First-principles data

| Compound | Symmetry | System | observed | Functional | Remark | Result |
|---|---|---|---|---|---|---|
| N4 Si3 | No. 175 | - | N4 Si3 (phase not stated): shear modulus = 123 GPa (ceramic, hot-pressed), Young's modulus = 304 GPa (ceramic, sintered) | r2SCAN | - | shear modulus G 94 GPa; Young's modulus of elasticity 235 GPa |
| Be1 Ge1 Li2 Se4 | No. 31 | - | - | r2SCAN+rVV10 | - | B_0 43 GPa |
| Co1 Li2 O4 Si1 | No. 31 | neutral O-site vacancy (V_O), O-rich limit | - | r2SCAN+U | - | ΔE_f 5.89 eV |
| Sc6Fe2Al | Immm | - | - | r2SCAN | - | largest atomic magnetic moment 2.25 μ_B; magnetisation μ_0M 0.14 T; spin polarization ratio at the Fermi energy (absolute value) 9 %; magnetic energy difference ΔE = E_other − E_FM (lowest-energy other order) 10 meV per magnetic atom |
| Ca1 Cd1 F6 Rb2 | No. 125 | - | - | r2SCAN | - | magnetic moment per atom 0.00 μ_B/atom |
| Ba3 Se1 Si3 Sn1 | No. 161 | - | - | r2SCAN+rVV10 | - | volume 32.6 A^3/atom |
| Ca3 Ga3 Ge2 O14 Sb1 | No. 150 | - | - | PBEsol | - | shear modulus G 34 GPa; Young's modulus of elasticity 93 GPa |
| HfSiO4 | I41/amd | - | - | r2SCAN | - | self-trapping energy E_ST of a hole 0.36 eV; hole polaron level above the VBM 1.35 eV; depth of the self-trapped hole level on O 1.35 eV |
| N24 Pd8 Zr27 | No. 155 | - | - | r2SCAN | - | electronic DOS g(E_F) 0.224 per eV per atom |
| Mn7 Si8 Ta1 | No. 146 | - | - | r2SCAN | - | ρ_calc 6.75 g cm⁻³; energy above the lowest-energy combination of other phases 90 meV per atom; cohesive energy per atom 4.52 eV atom⁻¹; electronic DOS g(E_F) 0.53 per eV per atom |
| La1 O7 Sr2 V2 | No. 139 | double counting: following, kelvin: 600 | - | r2SCAN+DMFT at 600 K | - | DMFT magnetic-ion character of the band-edge states (lesser of the two edge values, 0 if there is no gap or a broad band defines it) 0.00 % |
| Ba3 Ni1 O4 | No. 148 | - | - | r2SCAN+U+rVV10 | - | E_f -2.42 eV atom⁻¹ |
| O11 S2 Si6 | No. 5 | - | - | r2SCAN | - | volume 16.1 A^3/atom |
| (001) Bi4 Li5 S9 surface | No. 139 | - | - | r2SCAN+rVV10 | - | γ_surf 0.35 J m⁻² |
| Sr7GeN6 | Pbcn | - | - | HSE06 | - | theoretical electronic band gap 2.15 eV |
| Be1 Cs2 O8 Ti3 | No. 4 | - | - | r2SCAN | - | shear modulus G 20 GPa; Young's modulus of elasticity 50 GPa |
| Ga13Al14Ge2As27 | R3 | - | - | r2SCANh | - | theoretical band gap with SOC 1.24 eV; ρ_calc 4.50 g cm⁻³; energy above the lowest-energy combination of other phases 27 meV per atom |
| K1 Na1 O6 Ta2 | No. 160 | - | - | HSE06 | - | E_f -2.73 eV atom⁻¹ |
| Ba1 O5 Si1 Sr2 | No. 140 | - | - | r2SCAN | - | B_0 94 GPa |
| Li5Ga4Al11O10N10 | Pmc21 | - | - | HSE06 | - | volume 10.4 A^3/atom |
| spinel Y₂CdSe₄ | - | - | - | HSE06 | - | theoretical electronic band gap 1.48 eV |
| Ba1 P2 Ru2 | No. 139 | - | - | r2SCAN | - | E_f -1.08 eV atom⁻¹ |
| Au1 Ca2 Ge3 | No. 69 | - | - | r2SCAN | - | theoretical electronic band gap 0.00 eV |
| Pb12Ti11TcO35F | Fmm2 | - | - | HSEsol | the magnetic order is undecided | magnetic moment per atom 0.07 μ_B/atom |
| Hf2 O8 Sn1 Ti1 | No. 3 | - | - | r2SCAN | - | volume 11.6 A^3/atom |
| (001) O28 Re1 S4 Sb5 surface | No. 2 | - | - | r2SCAN+rVV10 | - | E_vac − E_VBM (semilocal DFT) 9.46 eV; semilocal electron affinity χ = E_vac − E_C 7.44 eV |
| (101̄0) C2 Hf1 Mo1 surface | No. 194 | - | - | r2SCAN | - | work function 3.65 eV |
| Ni4 Pt2 V1 W2 | No. 71 | neutral Ni-site vacancy (v_Ni), Ni-rich limit | - | r2SCAN | - | ΔE_f 2.02 eV |
| O6 Sc1 Ta2 | No. 150 | - | - | r2SCAN | - | magnetic moment per atom 0.11 μ_B/atom |
| Al4 Ni3 O9 | No. 12 | - | - | r2SCAN | - | B_0 200 GPa |
| N18 Si17 Ti36 Y1 | No. 187 | - | - | r2SCAN | - | volume 12.4 A^3/atom |
| Ga2 Li4 O8 Sn1 Zn1 | No. 96 | - | - | r2SCAN+rVV10 | - | ρ_calc 5.37 g cm⁻³; energy above the lowest-energy combination of other phases 30 meV per atom; cohesive energy per atom 4.63 eV atom⁻¹ |